Simulation summary

Compound  Case  Method  Remark  Result
Si dangling bond backed by N_2O, with added Cl, in the interface region of Si₂N₂O on a Si(001) substrate  d_int = 3.5 Å (in a-Si₂N₂O, from interface #1)  HSE06  one site in one model; the site was built around H, so may be tight; a lower structure may be missing; not checked against measurements  binding energy (positive if bound) relative to a free Cl atom (charge 0 before and after) 3.53 eV; binding energy (positive if bound) relative to a free Cl atom (Fermi level at the VBM of Si) 3.53 eV; binding energy (positive if bound) relative to a free Cl atom (Fermi level at mid-gap of Si) 3.53 eV; binding energy (positive if bound) relative to a free Cl atom (Fermi level at the CBM of Si) 3.53 eV
an O vacancy with added Cl near the interface of SiO2 on the polar faces of GaN  0.7 Å into the amorphous SiO2 from interface 1, the Ga face, (0001), of GaN against SiO2  HSE06  one site in one model; includes a wider rearrangement of the stack; not checked against measurements  binding energy (positive if bound) relative to a free Cl atom (charge -1 before and after) 3.79 eV; binding energy (positive if bound) relative to a free Cl atom (Fermi level at the CBM of GaN) 3.64 eV
a Ga dangling bond (backed by three N) with added Cl near the interface of Si3N4 on the polar faces of Al0.25Ga0.75N  0.6 Å into the Al0.25Ga0.75N from interface 1, the metal face, (0001), of Al0.25Ga0.75N against Si3N4  r2SCAN  one site in one model; the site was built around H, so may be tight; a lower structure may be missing; the passivant also bonds to other atoms; not checked against measurements  binding energy (positive if bound) relative to a free Cl atom (charge 0 before and after) 3.58 eV; binding energy (positive if bound) relative to a free Cl atom (Fermi level at mid-gap of Al0.25Ga0.75N) 2.84 eV
Cl-decorated O vacancy near the interface of amorphous HfO₂ on amorphous InGaZnO₄  d_int = 5.7 Å (in a-HfO₂, from interface #1)  HISS  one site in one model; a lower structure may be missing; the defect moves or rebonds away from this site; includes a wider rearrangement of the stack; not checked against measurements  binding energy (positive if bound) relative to a free Cl atom (charge +2 before and after) 0.76 eV
a Ge dangling bond (backed by two Ge and one Si) with added Cl near the interface of SiO2 on relaxed Si0.25Ge0.75(001)  0.5 Å into the Si0.25Ge0.75 from interface 2  HISS  one site in one model; the site was built around H, so may be tight; a lower structure may be missing; not checked against measurements  binding energy (positive if bound) relative to a free Cl atom (charge 0 before and after) 3.32 eV; binding energy (positive if bound) relative to a free Cl atom (Fermi level at the VBM of Si0.25Ge0.75) 3.32 eV; binding energy (positive if bound) relative to a free Cl atom (Fermi level at mid-gap of Si0.25Ge0.75) 3.07 eV; binding energy (positive if bound) relative to a free Cl atom (Fermi level at the CBM of Si0.25Ge0.75) 2.51 eV
Cl-decorated O vacancy near the interface of amorphous Al₂O₃ on amorphous SiO₂  d_int = 0.6 Å (in a-Al₂O₃, from interface #1)  r2SCAN  one site in one model; a lower structure may be missing; not checked against measurements  binding energy (positive if bound) relative to a free Cl atom (Fermi level at the VBM of amorphous Al2O3) 2.00 eV
Cl-decorated Si dangling-bond defect (two Si-Si back bonds, one Si-O back bond) close to the Si(001)-Al₂O₃ interface  distance from interface 1 0.6 Å, within Si, upper (001) face adjoining Al₂O₃  HSE06  one site in one model; the site was built around H, so may be tight; a lower structure may be missing; not checked against measurements  binding energy (positive if bound) relative to a free Cl atom (charge 0 before and after) 3.47 eV; binding energy (positive if bound) relative to a free Cl atom (Fermi level at the VBM of Si) 2.89 eV; binding energy (positive if bound) relative to a free Cl atom (Fermi level at mid-gap of Si) 3.45 eV; binding energy (positive if bound) relative to a free Cl atom (Fermi level at the CBM of Si) 3.28 eV
Cl-decorated O vacancy near the interface of amorphous ZrO₂ on amorphous Al₂O₃  d_int = 0.1 Å (in a-Al₂O₃, from interface #1)  HISS  one site in one model; includes a wider rearrangement of the stack; a lower structure may be missing; not checked against measurements  binding energy (positive if bound) relative to a free Cl atom (Fermi level at the VBM of amorphous ZrO2) -0.92 eV; binding energy (positive if bound) relative to a free Cl atom (Fermi level at mid-gap of amorphous ZrO2) 2.01 eV
Cl-decorated O vacancy near the interface of amorphous HfO₂ on amorphous SiO₂  d_int = 5.5 Å (in a-HfO₂, from interface #1)  r2SCAN  one site in one model; not checked against measurements  binding energy (positive if bound) relative to a free Cl atom (charge +1 before and after) 4.29 eV; binding energy (positive if bound) relative to a free Cl atom (charge 0 before and after) 3.81 eV
O vacancy with added Cl near the interface of nitrided SiO2 on the polar faces of 4H-SiC  d = 0.9 Å into nitrided a-SiO₂, interface 1 (4H-SiC Si face, (0001))  r2SCAN  one site in one model; not checked against measurements  binding energy (positive if bound) relative to a free Cl atom (charge +1 before and after) 4.65 eV; binding energy (positive if bound) relative to a free Cl atom (charge 0 before and after) 2.25 eV; binding energy (positive if bound) relative to a free Cl atom (Fermi level at the VBM of 4H-SiC) 4.39 eV; binding energy (positive if bound) relative to a free Cl atom (Fermi level at mid-gap of 4H-SiC) 3.09 eV; binding energy (positive if bound) relative to a free Cl atom (Fermi level at the CBM of 4H-SiC) 2.25 eV